DFT results

* gas-phase DEA channel NiCl$_2$(AsH$_3$) + e⁻ → NiCl(AsH$_3$)⁻ (rearranged) + Cl: ωB97M-V//ωB97X-D3(BJ) (remark: not checked against measurements) 0 K thermochemical threshold energy 1.33 eV
* amorphous SiBCN with 8% H (modelled as Si28B24N54C8H10), reaction B-C + H2O → B-OH + H-C of one molecule with one B-C bond, at one 1.59 Å bond picked for a low transition state, with the attacked B bonded to 2 N and 1 C, and the leaving C to 3 B and 1 Si at angles of 99°, 116° and 126° to the bond, before the molecule comes: r2SCAN+rVV10 (remark: the glass is a bond-switching model) attacked-B Bader charge 2.14 e, net atomic charge of the leaving C from Bader analysis -2.58 e
* polar orthorhombic (Pca21) ZrO2 with Al on 6.25% of the cation sites and compensating vacancies on 1.56% of the O sites, clamped to the polar phase's (111) plane at -1% biaxial strain, in its own lowest orientation, one quasi-random Zr30Al2O63 cell: HSE06 on r2SCAN+rVV10 geometries (remark: not checked against measurements; the polar phase is strongly distorted; the best-oriented polar phase is strongly distorted) relative energy with respect to the ferroelectric Pca2_1 film 0.0 meV per formula unit
* otherwise clean silicon(001)-2×1, strained by +1.5% in-plane, reaction SiH2* → SiH* + H* (decomposition of an adsorbed fragment; the group's H moves to a surface Si atom that is bonded to its site) bridging neighbouring atoms of two dimers in one row (Si and Si), 2.44 nm² supercell: RPBE//r2SCAN+rVV10 (remark: not checked against measurements; a bare dimer is flat rather than buckled in some state; on this stretched face a flat dimer may be lower) ΔE to the best-site product found -0.49 eV
* CH$_3$C(CH$_3$)O adsorbed on the Cu(111) surface: detailed balance with unit sticking on rev-vdW-DF2 (remark: this method missed its lab check on binding energies) log10(k$_d$/s⁻¹) for desorption at 200 °C 12.1, log10(k$_d$/s⁻¹) for desorption at 300 °C 12.8, log10(k$_d$/s⁻¹) for desorption at 400 °C 13.2
* amorphous phase of InGaZnO$_4$ (3 K/ps quench), Ga atom (bonded to 5 O; 3.11 Å from the defect) at an O vacancy (charge +2; the missing O was bonded to 1 Ga and 2 Zn; nearest metals Ga at 2.0 Å, Zn at 2.1 Å, Zn at 2.7 Å, Ga at 3.1 Å and Ga at 3.1 Å): r2SCAN (remark: such values missed their lab check; a learned potential made the glass; the structure isn't a minimum in HSE06; includes a lasting rearrangement of the glass) gallium-71 quadrupolar coupling C_Q -19.8 MHz, electric-field-gradient (EFG) asymmetry η 0.86
* isolated neutral P–Ti atom pair, lowest electronic state found, head-on collision, vs. center-of-mass energy: scalar-relativistic Hartree-Fock (remark: not checked against measurements) turning-point distance for a collision energy of 3 eV 1.800 angstrom, turning-point distance for a collision energy of 10 eV 1.498 angstrom, turning-point distance for a collision energy of 30 eV 1.218 angstrom, turning-point distance for a collision energy of 100 eV 0.939 angstrom, turning-point distance for a collision energy of 300 eV 0.692 angstrom, turning-point distance for a collision energy of 1000 eV 0.4479 angstrom
* w-Al$_{0.75}$Sc$_{0.25}$N:B with B at 4.17% of cation sites, 0 GPa, Al$_{34}$Sc$_{12}$B$_2$N$_{48}$ quasirandom supercell, single configuration, one polar domain: HSE06 (remark: not checked against measurements) elastic constant C$_{11}$ 336 GPa, elastic constant C$_{12}$ 152 GPa, elastic constant C$_{13}$ 133 GPa, elastic constant C$_{33}$ 248 GPa, elastic constant C$_{44}$ 110 GPa
* cobalt monosilicide (CoSi) in P2$_1$3, #198, free-standing 0.88 nm thick (100) film, slab of 16 atomic layers ending in Co/Si on each side, both truncated 0.87 Å above the next Co/Si plane, 300 K, current flow along the in-plane <100> axis of lower conductance: RPBE on rescaled r2SCAN geometries (remark: not checked against measurements; functionals differ widely on its moments) ballistic conductance per unit width G/W 4.03 G₀/nm, ballistic conductance normalised to cross-sectional area 0.351 ×10¹⁵ S/m², (G$_{bal}$/A)/(G$_{bal}$/A)_bulk 4.66, ratio of electrical conductivity to that of the bulk for a common constant relaxation time 3.93, relative contribution of the higher-conductance spin channel to the ballistic conductance 56 %
* β-Si3N4(0001) with 6.0 NH2 and 6.0 NH per nm², band of the rock of CH3 bonded to N (the 3rd highest in wavenumber of 4 such; one mode per cell) at the reacting site after the step N-H* + SiMe2(NMe2)2 → N-SiMe2(NMe2)* + HNMe2, 1.5 nm² cell: r2SCAN+rVV10 (remark: such values missed their lab check in r2SCAN+rVV10; the product may have lower forms) harmonic normal-mode frequency 1121 cm^-1, vibrational wavenumber in the harmonic approximation with hydrogen exchanged for deuterium 856 cm^-1
* 180° DW on (100) in o-HfO$_2$ (Pca21), no reversal of the tetragonal pattern, no shift of the polar layers, a strained 0% and b strained +3% in the plane normal to the polar axis: r2SCAN+rVV10 mean Hf bond length inside a domain 2.157 angstrom, average bond length of Hf at the domain wall 2.153 angstrom, mean bond length l$_{av}$ of Hf at the top of the barrier to domain-wall motion 2.166 angstrom
* MoO$_2$(NH$_3$)* → MoO$_2$(NH$_2$)* + H* on the Mo/N-terminated β-Mo$_2$N(001) surface: harmonic transition-state theory on optB88-vdW//rev-vdW-DF2 (remark: the same calculation in rev-vdW-DF2 missed its lab check on barriers) log10 of the rate constant of the forward reaction in s⁻¹ at 200 °C -0.5, log10 of the rate constant of the forward reaction in s⁻¹ at 300 °C 1.7, log10 of the rate constant of the forward reaction in s⁻¹ at 400 °C 3.2, log10 of the backward rate constant in site⁻¹ s⁻¹ at 300 °C and unit coverages -1.6